At the RPBE//rev-vdW-DF2 level, CH₃NC(CH₂)N on Al-terminated NiAl(100) (remark: the same calculation in rev-vdW-DF2 missed its lab check) shows a formation energy (against CH4(g), NH3(g) and H2(g)) of 2.57 eV.
According to HISS, O_i in low-density a-InGaZnO₄ (ρ = 5.53 g/cm³) (at a site where it rests at charge 0 as a peroxide ion, with O bonded to Zn at 1.89 Å, In at 2.10 Å, and O bonded to Ga at 1.88 Å, Zn at 2.13 Å, Fermi level at the conduction band minimum, against ½O2) (remark: a learned potential made the glass; not checked against measurements, and a related check on crystals missed; one site in one model) has a formation energy (charge -2) of -1.96 eV.